DFT results

Q: What does r²SCAN+D3(BJ) give for Sb6SeS5 [P1]?
A: The longest distance from Se to its first shell of neighbours is 3.099 Å.